crystal  system  functional  remark  result
vitreous Hf2Si2O5N2  one H2O molecule, lowest-energy interstitial site of one cell, centre 2.22 Å from the nearest pristine host atom, shortest contact with the host H···O 1.61 Å  r2SCAN+rVV10  not checked against measurements; a learned potential made the glass; bonds of the glass change; for the intact gas, which may also react with the glass  solution energy (from the free gas, negative if bound) -1.84 eV; zero-point correction to the solution energy 0.11 eV
oxidative addition RuCl2(CO)2(g) + HI(g) → RuHCl2I(CO)2(g)  -  ωB97X-D3(BJ)  -  reaction entropy at 298 K and 1 bar -144.8 J/(mol K); zero-point contribution to the reaction enthalpy 8.8 kJ/mol
gaseous Si(OMe)3(dmp)  name: (3-dimethylaminopropyl)trimethoxysilane  ωB97M-V//ωB97X-D3(BJ)  -  change in the cation's energy on relaxing from the neutral's geometry -0.84 eV
second transition state in the aqueous cleavage of the Ge-O bond of Ge(GeH3)2(OH)-OGeH3 (a cluster model of germanium's native oxide) by HCl  3 further explicit waters, etchant at 1 mol/L, its parts already together, associative path; at this point: Ge-O breaks  ωB97M-V/SMD//B3LYP-D4  -  Ge-O Wiberg bond order (bond to the leaving group) 0.18; intrinsic atomic orbital charge on the central Ge 0.75 e; intrinsic atomic orbital charge on the leaving O -0.80 e
H/1T-PtSe2 monolayer (single adatom)  -  transition-state theory on PBEsol  the same calculation in r2SCAN+rVV10 missed its lab check on barriers; the prefactor is assumed, and may be tenfold off  rate per path of hopping in the easiest direction (25 °C) 690 s⁻¹; rate per path of hopping in the easiest direction (100 °C) 86000 s⁻¹; rate per path of hopping in the easiest direction (250 °C) 2.3e+07 s⁻¹; rate per path of hopping in the easiest direction (400 °C) 5.5e+08 s⁻¹
SiH2(GeH3)-GeH3 + NH4⁺/F⁻ (aqueous Si–Ge cleavage, SiGe cluster model)  associative route in 1 M pre-associated etchant with 3 extra explicit solvent waters  PBE0-D3(BJ)/SMD//B3LYP-D4  this method missed its lab check; the change with temperature is unreliable; ωB97M-V's barriers for Ge and SiGe are far above those from measured etch rates  log10 of the Eyring rate per bond in s⁻¹ (80 °C, 1 mol/L of preassociated etchant) -2.8
gaseous Rh(C5Me5)(CO)2  name: dicarbonyl(pentamethylcyclopentadienyl)rhodium  binary-encounter-Bethe (BEB) theory on G0W0 levels//ωB97X-D3(BJ)  not checked against measurements  total electron-impact ionization cross section at 8 eV 0.310 Å²; total electron-impact ionization cross section at 10 eV 1.41 Å²; total electron-impact ionization cross section at 12 eV 3.02 Å²; total electron-impact ionization cross section at 15 eV 6.41 Å²; total electron-impact ionization cross section at 20 eV 14.7 Å²; total electron-impact ionization cross section at 30 eV 26.9 Å²
bare monoclinic ZrO2(001)  etch step CHF3(g) → CF2 (near the surface, with no covalent bond to it) + F (on 2 Zr) + H (on 1 O) (CHF3 breaking its C-F bond), 1.07 nm² cell  rev-vdW-DF2//r2SCAN+rVV10  not checked against measurements; the surface is metastable, as it has a lower form  adsorption energy before reaction (negative if bound) -0.45 eV; reaction energy (from the separated reactants to the product) -0.19 eV